{"formula": "Zr–O bond scission in Zr(OH)₃-OZr(OH)₃, a molecular model of ZrO₂, via acidic hydrolysis with H₃O⁺ in water", "case": "3 further explicit waters, etchant at 1 mol/L, hydrolysis", "xc": "ωB97M-V/SMD//B3LYP-D4", "remark": "this method missed its lab check; the change with temperature is unreliable; the metal has fewer neighbors than in many solids, so may react far more easily than its film; the metal may hold too few waters; ωB97M-V's barriers on metals are below measured ones; forms with a further bridge, which can be much lower, were left out", "common logarithm of the transition-state theory (TST) rate per bond per second in 1 molar etchant at 80 °C": 4.8, "common logarithm of the transition-state theory (TST) rate per bond per second in 1 molar etchant at 160 °C": 6.1}
{"formula": "aqueous HF-assisted H₂O₂ oxidation of the Ge-H bond of Ge(SiH₃)₃-H, a cluster model for SiGe", "case": "3 further explicit waters, etchant at 1 mol/L, its parts already together, one-step oxidation", "xc": "r²SCAN-D4/SMD//B3LYP-D4", "remark": "this method missed its lab check; the change with temperature is unreliable; B3LYP-D4 and ωB97M-V disagree, so the saddle may be misplaced; ωB97M-V's barriers for Ge and SiGe are far above those from measured etch rates", "log10 of the per-bond transition state theory rate in s⁻¹ at 80 °C with 1 M preformed etchant complex": -0.2}
{"formula": "Ga–O bond scission in GaCl₂(H₂O)-OGa(OH)₂(H₂O), a molecular model of Ga₂O₃, via acidic hydrolysis with H₃O⁺ in water", "case": "3 further explicit waters, etchant at 1 mol/L, hydrolysis", "xc": "r²SCAN-D4/SMD//B3LYP-D4", "remark": "this method missed its lab check; the change with temperature is unreliable; the metal has fewer neighbors than in many solids, so may react far more easily than its film; the metal may hold too few waters; ωB97M-V's barriers on metals are below measured ones; forms with a further bridge, which can be much lower, were left out", "common logarithm of the transition-state theory (TST) rate per bond per second in 1 molar etchant at 80 °C": 9.4, "common logarithm of the transition-state theory (TST) rate per bond per second in 1 molar etchant at 160 °C": 9.0}
{"formula": "the aqueous cleavage of the Si-Si bond of Si(OH)-Si at a corner of a ten-atom cage cut from silicon and capped with H, as on a (111) face (a cluster model of silicon) by NH2O⁻", "case": "3 further explicit waters, etchant at 1 mol/L, associative path", "xc": "r²SCAN-D4/SMD//B3LYP-D4", "remark": "this method missed its lab check; the change with temperature is unreliable", "common logarithm of the transition-state theory (TST) rate per bond per second in 1 molar etchant at 80 °C": 5.6}
{"formula": "aqueous Al(NH₂)₂(NH₃)-NHAl(NH₂)₂(NH₃) + HF reaction (Al–N cleavage, AlN cluster model)", "case": "3 further explicit waters, etchant at 1 mol/L, a path on which the metal first binds the new group", "xc": "ωB97M-V/C-PCM//B3LYP-D4", "remark": "this method missed its lab check; the change with temperature is unreliable; the metal has fewer neighbors than in many solids, so may react far more easily than its film; the metal may hold too few waters; ωB97M-V's barriers on metals are below measured ones; forms with a further bridge, which can be much lower, were left out", "common logarithm of the transition-state theory (TST) rate per bond per second in 1 molar etchant at 80 °C": 5.1}
{"formula": "solution-phase Si-Si bond oxidation of Si(SiH₃)(OH)₂-SiH₃ (Si cluster model, oxidizer: HOCl, solvent: water)", "case": "3 further explicit waters, etchant at 1 mol/L, one-step oxidation", "xc": "PBE0-D3(BJ)/SMD//B3LYP-D4", "remark": "this method missed its lab check; the change with temperature is unreliable; only the oxidant's O transfer was searched, and its Cl transfer may be much faster", "common logarithm of the transition-state theory (TST) rate per bond per second in 1 molar etchant at 80 °C": 1.2}
{"formula": "H₃PO₄-facilitated water attack on cluster-modeled SiGe (SiH(GeH₃)₂-OH) with Si-O bond rupture in an aqueous medium", "case": "3 further explicit waters, etchant at 1 mol/L, associative path", "xc": "LC-ωPBE-D3(BJ)/SMD//B3LYP-D4", "remark": "this method missed its lab check; the change with temperature is unreliable", "common logarithm of the transition-state theory (TST) rate per bond per second in 1 molar etchant at 80 °C": 1.9, "common logarithm of the transition-state theory (TST) rate per bond per second in 1 molar etchant at 160 °C": 2.1}
{"formula": "the aqueous cleavage of the Si-O bond of Si(NH2)2(OH)-OSiH3 (a cluster model of silicon oxynitride) by H2F3⁻", "case": "3 further explicit waters, etchant at 1 mol/L, associative path", "xc": "LC-ωPBE-D3(BJ)/SMD//B3LYP-D4", "remark": "this method missed its lab check; the change with temperature is unreliable; probably overstates the barrier, as another protonated group would leave first", "common logarithm of the transition-state theory (TST) rate per bond per second in 1 molar etchant at 80 °C": -1.4}
{"formula": "aqueous reaction of H₃PO₄ with the Ga-silicate model cluster [Ga(OH)₃-OSi(OH)₃]⁻ to break the Ga-O bond", "case": "3 further explicit waters, etchant at 1 mol/L, a path on which the metal first binds the new group", "xc": "PBE0-D3(BJ)/SMD//B3LYP-D4", "remark": "this method missed its lab check; the change with temperature is unreliable; the metal has fewer neighbors than in many solids, so may react far more easily than its film; the metal may hold too few waters; ωB97M-V's barriers on metals are below measured ones; forms with a further bridge, which can be much lower, were left out", "common logarithm of the transition-state theory (TST) rate per bond per second in 1 molar etchant at 80 °C": 7.0, "common logarithm of the transition-state theory (TST) rate per bond per second in 1 molar etchant at 160 °C": 8.1}
{"formula": "HF₂⁻-induced splitting of AlCl₂(H₂O)-OAl(OH)₂(H₂O) (Al₂O₃ model cluster) at its Al–O bond under aqueous conditions", "case": "3 further explicit waters, etchant at 1 mol/L, a path on which the metal first binds the new group", "xc": "LC-ωPBE-D3(BJ)/SMD//B3LYP-D4", "remark": "this method missed its lab check; the change with temperature is unreliable; the metal has fewer neighbors than in many solids, so may react far more easily than its film; the metal may hold too few waters; ωB97M-V's barriers on metals are below measured ones; forms with a further bridge, which can be much lower, were left out", "common logarithm of the transition-state theory (TST) rate per bond per second in 1 molar etchant at 80 °C": 8.1}
{"formula": "aqueous WO₂(OH)-OWO₂OH + H₂SO₄ reaction (W–O cleavage, WO₃ cluster model)", "case": "3 further explicit waters, etchant at 1 mol/L, its parts already together, a path on which the metal first binds the new group", "xc": "LC-ωPBE-D3(BJ)/SMD//B3LYP-D4", "remark": "this method missed its lab check; the change with temperature is unreliable; the metal has fewer neighbors than in many solids, so may react far more easily than its film; the metal may hold too few waters; ωB97M-V's barriers on metals are below measured ones; forms with a further bridge, which can be much lower, were left out", "log10 of the per-bond transition state theory rate in s⁻¹ at 80 °C with 1 M preformed etchant complex": 7.2, "log10 of the per-bond transition state theory rate in s⁻¹ at 160 °C with 1 M preformed etchant complex": 8.3}
{"formula": "aqueous Ga(OH)F(H₂O)-OGa(OH)₂(H₂O) + H₃PO₄ reaction (Ga–O cleavage, Ga₂O₃ cluster model)", "case": "3 further explicit waters, etchant at 1 mol/L, a path on which the metal first binds the new group", "xc": "LC-ωPBE-D3(BJ)/SMD//B3LYP-D4", "remark": "this method missed its lab check; the change with temperature is unreliable; the metal has fewer neighbors than in many solids, so may react far more easily than its film; the metal may hold too few waters; ωB97M-V's barriers on metals are below measured ones; forms with a further bridge, which can be much lower, were left out", "common logarithm of the transition-state theory (TST) rate per bond per second in 1 molar etchant at 80 °C": 4.9, "common logarithm of the transition-state theory (TST) rate per bond per second in 1 molar etchant at 160 °C": 6.3}